Calculated properties

With r²SCAN, we obtain for Ru$_6$Al$_5$Sn (space group Cmmm, No. 65) an energy of formation of -0.61 eV/atom.
Calculations on ordered HgS$_{0.25}$Te$_{0.75}$ (space group P3m1, No. 156) with vdW-DF-cx yield an energy of formation of -0.15 eV/atom.
Calculations on MgCu$_8$ (space group I4/mmm, No. 139) (on the lattice of MgZn8) with HSE06 yield a density of states within about 0.2 eV of the Fermi level of 0.281 states/eV per atom.
Calculations on BaAu$_2$Al$_2$ (space group P4/nmm, No. 129) (at 0.5 GPa) with MS2 yield a volume of 22.3 Å³/atom.